First-principles data

| formula | space group | case | functional | change of the net moment by a vacancy [μB] |
|---|---|---|---|---|
| orthorhombic CsYHgSe3 | Cmcm | neutral vacant selenium site | r²SCAN+rVV10 | 0.00 |
| BaGe4O9 | P321 | neutral O vacancy | HSE06 | 0.00 |
| InNbO3 | R-3 | neutral O vacancy | r²SCAN+rVV10 | 0.00 |
| tetragonal Ba2Fe2OS2F2 | I4/mmm | neutral vacant iron site | r2SCAN | 4 |
| monoclinic InTaO4 | - | neutral vacant oxygen site | r²SCAN+rVV10 | 0.00 |
| rhombohedral NaZr2S4 | R-3m | neutral vacant sulfur site | r2SCAN | 0.00 |
| orthorhombic Cs2BiSb2 | Fmmm | neutral vacant bismuth site | r²SCAN+rVV10 | 1 |
| orthorhombic AgAlTeSe | I2_12_12_1 | neutral vacant selenium site | r²SCAN+rVV10 | 0.00 |
| trigonal Bi4MgTe7 | P-3m1 | neutral vacant tellurium site | r²SCAN+rVV10 | 0.00 |
| Ag2CdGeSe4 | I-4 | neutral Se vacancy | r²SCAN+rVV10 | 0.00 |
| Ba4Zr3TiO12 | I4mm | neutral O vacancy | r2SCAN | 1.19 |
| hexagonal Zr2MnFe3 | P6_3/mmc | neutral vacant manganese site | r2SCAN | -2.76 |